Crystal, Symmetry, System, Functional, Remark, Result
gaseous ScCp2(SH), -, name: bis(cyclopentadienyl)(sulfanyl)scandium, ωB97M-V//ωB97X-D3(BJ), -, S 3p contribution to the orbital from which the electron is removed in vertical ionisation 84 %; Sc 3d contribution to the orbital from which the electron is removed in vertical ionisation 10 %; RMS radius of the orbital vacated by vertical ionization 1.6 angstrom
amorphous In-Ga-Zn oxide (In:Ga:Zn = 2:1:2), -, "O atom (bonded to 3 In and 1 Ga; to 2 In and 1 Ga without the defect; 3.21 Å from the defect) at an O vacancy (charge 0; the missing O was bonded to 2 In, 1 Ga and 1 Zn; nearest metals Zn at 1.5 Å, Ga at 1.6 Å, In at 2.7 Å, In at 2.7 Å and Zn at 3.2 Å)", r²SCAN, such values missed their lab check; a learned potential made the glass, nuclear quadrupole coupling constant C_Q of ¹⁷O 3.13 MHz; η_Q 0.39
4H-SiC, P63mc, "Al on Si's site next to interstitial C, 4H polytype, charge +3, Cs symmetry, atom: the defect's C, with 2 C and 1 Al as neighbours", r²SCAN, further local modes may be missing, "maximum eigenvalue of the atom's 3×3 on-site Hessian block (all other atoms frozen) 84.0 eV/Å²; on-site IFC (intermediate axis, other atoms fixed) 14.7 eV/Å²; on-site IFC (softest axis, other atoms fixed) 10.0 eV/Å²"
Si2N2O, Cmc21, "B on Si's site next to P on Si's site, in its lowest form at each charge", DD-r²SCAN, the pair may not be bound; not checked against measurements, "lowest eigenvalue of the elastic dipole tensor in charge state -2, with the Fermi level at the VBM (positive for lattice expansion) -8.8 eV; P_2 (principal elastic dipole components ordered P_1 ≤ P_2 ≤ P_3, positive = expansive), q = -2, E_F = E_VBM 1.3 eV; highest principal component of the elastic dipole tensor, P_max (charge state -2, Fermi level at the valence band maximum, positive for expansion of the host) 8.5 eV"
am-HfO₂ with a surface OH concentration of 6.7 per nm², -, "B atom (bonded to 3 C, and to O of the surface) of intact adsorbed BMe3, surface concentration Γ = 0.84 nm⁻²", r²SCAN ΔSCF on r²SCAN+rVV10 geometries, "not checked against measurements; one small patch, and a learned potential made the glass", core-level B 1s binding-energy shift (relative to B bonded to 3 C in gaseous BMe3) -3.00 eV; initial-state part of the B 1s shift (relative to B bonded to 3 C in gaseous BMe3) -1.34 eV; final-state (screening) part of the B 1s shift (relative to B bonded to 3 C in gaseous BMe3) -1.66 eV
Ia-3 In₂O₃ with 9.5×10²⁰ P atoms/cm³ occupying 3.12% of the In positions, -, "periodic supercell, dopant charge state q = 0, site next to 6 O, undoped r2SCAN cell parameters, site point group 2, SOC not included", TASK on r²SCAN geometries, not checked against measurements, number of free electrons per dopant atom 2
α-cristobalite SiO2(101) with 4.9 single silanols per nm², -, "band of the bend of OH bonded to Si (the higher in wavenumber of 2 such; one mode per cell) at the reacting site after the step O-H* + Hf(OiPr)4 → O-Hf(OiPr)3* + iPrOH, 1.6 nm² cell", r²SCAN+rVV10, such values missed their lab check in r2SCAN+rVV10; the product may have lower forms, vibrational frequency in the harmonic approximation 1086 cm-1; harmonic frequency with H replaced by D 805 cm-1
the reaction CH3NCHC(CH2)OH* → CH3NCHC(CH2)O* + H* on Ni/Si-terminated NiSi(010) (axes b < a < c), -, -, harmonic transition-state theory on r²SCAN+rVV10//rev-vdW-DF2, the same calculation in rev-vdW-DF2 missed its lab check on barriers, "base-10 logarithm of the forward reaction rate constant in s⁻¹ at 200 °C 11.4; base-10 logarithm of the forward reaction rate constant in s⁻¹ at 300 °C 11.8; base-10 logarithm of the forward reaction rate constant in s⁻¹ at 400 °C 12.0; 300 °C reverse rate constant per site at unit coverages, log10(k/s⁻¹) 1.7; log10 of the reactive uptake coefficient per gas-surface collision at T = 300 °C 0.0"
the reaction Al(CH3)ClI* → Al(CH3)I* + Cl* on Al/Cu-terminated η2-CuAl(001) (axes b < c < a), -, -, harmonic transition-state theory on rev-vdW-DF2, this method missed its lab check on barriers, "base-10 logarithm of the forward reaction rate constant in s⁻¹ at 200 °C 9.1; base-10 logarithm of the forward reaction rate constant in s⁻¹ at 300 °C 9.8; base-10 logarithm of the forward reaction rate constant in s⁻¹ at 400 °C 10.3; 300 °C reverse rate constant per site at unit coverages, log10(k/s⁻¹) 10.8; log10 of the reactive uptake coefficient per gas-surface collision at T = 300 °C 0.0"
structurally amorphous Ni₃₆Al₅₄C₁₀, -, rapidly cooled from the liquid state, r²SCAN on PBEsol geometries, some light atoms bonded to each other; not fully relaxed; a learned potential made the glass, electronic density of states at the Fermi energy 0.31 states/(eV atom)
titanium aluminide (TiAl), "P4/mmm, no. 123", "L1₀ structure, shear on the (001) plane in the [100] direction, all other stress components relaxed", RPBE, not checked against measurements; in r2SCAN an instability sets in before the peak, engineering shear strain at peak shear stress 21 %
"amorphous mixed oxide of indium, gallium and zinc in the atomic proportions 5:1:6", -, "O atom (neighbours Zn at 2.03 Å (which has 4 O), In at 2.14 Å (3 O), In at 2.17 Å (5 O), In at 2.21 Å (6 O); 3.26 Å from the defect) at an O vacancy with one H 2.7 Å away (charge 0; as H on metal; the missing O was bonded to 2 In and 2 Zn; the metals nearest to the vacant site are In at 2.0 Å, Zn at 2.0 Å, In at 2.2 Å, Zn at 2.7 Å and Ga at 3.6 Å)", r²SCAN, a learned potential made the glass; this form is never the stable one in HSE06, N_s↑ − N_s↓ in the atom's PAW sphere 0.005 electrons; p contribution to the atom's net spin in its projector augmented-wave (PAW) sphere 0.044 electrons
lithium niobate (LiNbO₃), "R3c, no. 161", "LiNbO₃ prototype, isotropic in-plane tensile strain in (112̄0), out-of-plane dimension relaxed", r²SCAN, past the first instability in r2SCAN, out-of-plane strain at 8% biaxial strain -3.7 %; out-of-plane strain at 10% biaxial strain -4.3 %; out-of-plane strain at 12% biaxial strain -5.4 %; out-of-plane strain at 13.3% biaxial strain -6.2 %; out-of-plane strain at 14% biaxial strain -6.6 %; out-of-plane strain at 15% biaxial strain -7.2 %
RuAl, Pm-3m, "randomly placed Ru atoms on Al sites, 6.1 per 100 lattice sites, or 12% of the Al sites, begun with parallel moments", GGA-PBEsol, -, "root mean square deviation (RMSD) of atomic positions from the lattice sites 0.06 angstrom; largest principal strain against the perfect crystal at equal volume, in any cell, uncertain by up to 2 points 0.4 %"
aqueous-phase water attack that cleaves the Si-O bond of a low-k carbon-doped oxide model (the Si(CH₃)(OH)₂-OH cluster), -, associative reaction in pure water with 3 more waters included explicitly, ωB97M-V/SMD//B3LYP-D4, this method missed its lab check; the change with temperature is unreliable, "Gibbs free energy of activation ΔG‡ at 80 °C for the greatest climb from the reactants or any previously reached minimum 126.0 kJ/mol; log₁₀(k_TST/s⁻¹) per bond (pure H₂O, 80 °C) -5.8; Gibbs free energy of activation ΔG‡ at 160 °C for the greatest climb from the reactants or any previously reached minimum 141.3 kJ/mol; log₁₀(k_TST/s⁻¹) per bond (pure H₂O, 160 °C) -4.1"
c-silicon, -, "zinc on a lattice site adjacent to platinum on a lattice site, charge -1, spin 1/2, about Cs symmetry, nucleus: Si with 4 Si at 2.36 Å, 5.99 Å from the atom with the most spin, mean of 2 alike", r²SCAN on HSE06 geometries, sensitive to the k-mesh; the isotropic part lacks core polarization, isotropic hyperfine interaction with the ²⁹Si nucleus -22.5 MHz; b(²⁹Si) (A∥ = a + 2b) -2.16 MHz
am-InGaZnO₄, -, "In atom (neighbours O at 2.07, 2.11, 2.19, 2.27, 2.28 and 2.33 Å; nearest metal Zn at 2.99 Å; 6.43 Å from the defect) at an O vacancy holding one H (charge 0; as H on metal; the missing O was bonded to 1 In, 2 Ga and 1 Zn; nearest metals Ga at 1.8 Å, Zn at 2.1 Å, In at 2.3 Å, Ga at 2.4 Å and In at 3.3 Å)", r²SCAN, a learned potential made the glass; it may ionize in a larger cell; this form is never the stable one in HSE06, N_s↑ − N_s↓ in the atom's PAW sphere 0.003 electrons; p contribution to the atom's net spin in its projector augmented-wave (PAW) sphere 0.000 electrons; net spin of d character in the atom's projector augmented-wave sphere 0.000 electrons
gaseous HNiPr2, -, name: diisopropylamine, binary-encounter-Bethe (BEB) theory on G0W0 levels//ωB97X-D3(BJ), this method missed its lab check, σ_max (total electron-impact ionization) 20.4 Å²
"amorphous mixed oxide of indium, gallium and zinc in the atomic proportions 2:3:1", -, "Ga atom (with a share of the trapped electrons; neighbours O at 1.85, 1.87 and 2.06 Å; nearest metal Ga at 2.47 Å; 1.79 Å from the defect) at an O vacancy holding one H (charge -1; as H on metal; the missing O was bonded to 1 In, 2 Ga and 1 Zn; nearest metals Ga at 1.6 Å, Ga at 1.8 Å, Zn at 2.5 Å, In at 2.8 Å and Ga at 3.3 Å)", r²SCAN ΔSCF, "not checked against measurements; a learned potential made the glass; metals trap two of the electrons, and in HSE06 such forms are almost never as stable as charge +1; without the cell's charged background, about 0.2 eV higher per unit of positive charge", "E_B(Ga 2p) − ⟨E_B(Ga 2p, defect-free film)⟩ -0.40 eV"
"SiHI₂ adsorbed on the PF₃-precovered (4.3 nm⁻²), Co/Si-terminated CoSi(100) surface", -, A = 1.17 nm², rev-vdW-DF2, -, Bader charge on the adsorbate (net) 0.11 e; adsorbate-induced work function change 0.05 eV; harmonic ν_max of the adsorbate 2159 cm-1
Si–Ge bond oxidation by aqueous H₂O₂/HCl in the Si(GeH₃)₃-GeH₃ cluster model of SiGe, -, "extra explicit H2O: 3, etchant: 1 M and preassociated, oxidation: single-step", ωB97M-V/SMD//B3LYP-D4, "this method missed its lab check; probably too high, as this functional overestimates saddles with a long O-O bond; ωB97M-V's barriers for Ge and SiGe are far above those from measured etch rates", Gibbs free energy of activation ΔG‡ at 25 °C for the greatest climb from the reactants or any previously reached minimum 151.3 kJ/mol; common logarithm of the transition-state theory (TST) rate per bond per second with 1 molar pre-associated etchant at 25 °C -13.7
"amorphous mixed oxide of indium, gallium and zinc in the atomic proportions 1:1:2", -, "Zn atom (bonded to 4 O at 1.94 to 1.98 Å), sample 7, generated by quenching, no defect introduced", r²SCAN, such values missed their lab check; a learned potential made the glass, C_Q(⁶⁷Zn) 7.0 MHz; η_Q 0.42
otherwise H-terminated Ge(001)-(2×1), -, "reaction CH3* + H* → CH4(g) (recombinative desorption) at neighbouring atoms of two dimers in one row (Ge-CH3 and Ge-H), surface supercell of 2.56 nm²", HSE06-D3(BJ)//r²SCAN+rVV10 with a ωB97M-V cluster correction, not checked against measurements, ΔE to the non-interacting products (reaction energy) 1.44 eV; reaction energy with products still adsorbed 1.24 eV; E_des of the gaseous product 0.20 eV
α-gallium nitride, -, "molybdenum in an interstitial position, charge +2, spin 1, about Cs symmetry, nucleus: Ga with 4 N at 1.91 to 1.99 Å, 3.87 Å from the atom with the most spin, mean of 2 alike", r²SCAN on HSE06 geometries, -, ⁶⁹Ga quadrupolar coupling constant C_Q 19.3 MHz; integrated spin magnetization in the atom's Voronoi volume 0.002 electrons